Q: What does HSE give for wurtzite Al0.83Sc0.17N with Gd on 16.7% of the cation sites (stress-free, one quasi-random Al32Sc8Gd8N48 cell, single domain) (remark: the same calculation in r2SCAN+rVV10 missed its lab check)?
A: The piezoelectric strain coefficient d33 is 15.9 pm/V, the piezoelectric strain coefficient d31 is -6.4 pm/V, the piezoelectric strain coefficient d15 is -4.0 pm/V and the d33,f with in-plane substrate clamping, along c is 9.04 pm/V.